Pb5S3SeTe (Imm2, No. 44), neutral sulfur vacancy (V_{S}) (site 3 of 3), 30-atom host supercell, chemical potentials taken from the elemental phases | r2SCAN | defect formation enthalpy ΔHf 2.5 eV